Simulation summary

Al$_{2}$BN$_{3}$ (I-4m2) / PET-OMat-S (machine-learned potential) / cell volume per atom: 9.0 Å^3/atom